Computed values

Crystal  Symmetry  Theory  Result
Sc3La5  Cmmm, orthorhombic  r2SCAN  elastic stiffness constant C44 29.3 GPa; elastic stiffness constant C55 28.3 GPa; elastic stiffness constant C66 25.9 GPa
CaGe2S4  Pnma, orthorhombic  r2SCAN shifted to the HSE06 gap  refractive index along the a axis at 589 nm 2.66; refractive index along the b axis at 589 nm 2.71; RI at 589 nm (along c) 2.81
BiCsSe2  R-3m, rhombohedral  r2SCAN shifted to the HSE06 gap + spin-orbit coupling  theoretical blueshift of the absorption onset from the bandgap 0.40 eV; direct absorption edge (α = 10 μm⁻¹) 1.83 eV; direct optical absorption coefficient α at λ = 589 nm 17 per μm; maximum theoretical PV efficiency for a 0.5-micrometer-thick absorber (direct absorption only) 21.4 %
Ti5HfN4  C2/m, monoclinic  r2SCAN  energy width ΔE of the hyperbolic window 0.00 eV; avg. Im ε_inter for λ from 800 to 2500 nm 35
NpMgK2Se4  P2/m, monoclinic  r2SCAN+rVV10 shifted to the HSE06 gap  static index of refraction (electronic only) 2.28; high-frequency dielectric constant ε_∞ 5.18; optical constant n at 589 nm 2.45; zero-frequency electronic birefringence Δn(0) 0.186; birefringence at a wavelength of 589 nm 0.268; direct absorption edge (α = 1 μm⁻¹) 2.54 eV
BiSnTi  Fddd, orthorhombic  r2SCAN  reflection dip wavelength λ_dip 480 nm; dip reflectivity R_dip 55 %
Sn4Li5Na  R3m, rhombohedral  r2SCAN  absorption cross section per unit volume of a small sphere in water from 400 to 700 nm 12 μm²/μm³; absorption cross section per unit volume of a small sphere in water from 700 to 1350 nm 8.7 μm²/μm³
Zr5SiSb3  P6_3/mcm, hexagonal  r2SCAN  E_f -0.90 eV per atom